compound  system  functional  remark  result
bare W(110)  surface W atom (bonded to 10 W, and to O of the adsorbate; 0.1 Å above the adsorbate-free surface's top heavy atom) beside the adsorbed product of the step AlMe2(OiPr) → AlMe(OiPr)* + Me*, coverage 0.88 per nm²  r²SCAN on r²SCAN+rVV10 geometries  the product may have lower forms  ground-state Bader charge of W 0.28 e; net Bader charge of the core-ionized tungsten atom, core-hole charge included -0.31 e
interstitial W in amorphous Si4O5N2  charge +2, mean over cells' lowest sites  r²SCAN  a learned potential made the glass  Bader partial charge of tungsten 1.48 e; total magnetic moment 3 μB